Simulation summary

WC(01$\bar{1}$2) (P$\bar{6}$m2), WC-type, stepped cut, slab 16.1 Å, a × b = 5.79 × 5.82 Å, one face, W 0.74 Å deeper than the outermost atom | r2SCAN meta-GGA (remark: r2SCAN probably overstates the clean faces' magnetism) | partial charge from Bader analysis 1.25 e | minimum W-C distance 1.979 angstrom
ZnTe(100) (F$\bar{4}$3m), 18.3 Å thick slab, stepped cleavage, 6.12 × 6.12 Å surface cell, Zn atom 1.69 Å below the topmost atom | r2SCAN meta-GGA (remark: the clean faces are a reconstruction, which may need heat to form; may depend on the slab's thickness) | partial charge from Bader analysis 0.57 e | minimum Zn-Te distance 2.661 angstrom
Ir(110) (Fm$\bar{3}$m), 16.3 Å thick slab, stepped cleavage, 2.72 × 7.69 Å surface cell, Ir atom 2.46 Å below the topmost atom | r2SCAN meta-GGA (remark: r2SCAN probably overstates the clean faces' magnetism) | partial charge from Bader analysis -0.07 e | d$_{min}$(Ir-Ir) 2.678 angstrom
InAs(111) (F$\bar{4}$3m), one face of a slab cut with steps, 21.2 Å thick, lateral cell 8.64 by 8.64 Å, included angle 60°, In lying 1.81 Å under that face's outermost atom | r2SCAN meta-GGA (remark: may depend on the slab's thickness) | partial charge from Bader analysis 0.85 e | minimum In-As distance 2.682 angstrom
TaN(10$\bar{1}$0) (P$\bar{6}$2m), ε-phase structure, 18.0 Å slab, with a stepped cut in a cell of 2.91 × 10.40 Å, on one of the slab's two faces, for the Ta atom 1.56 Å below the outermost atom | r2SCAN meta-GGA (remark: r2SCAN probably overstates the clean faces' magnetism; may depend on the slab's thickness) | partial charge from Bader analysis 1.30 e | minimum Ta-N distance 2.136 angstrom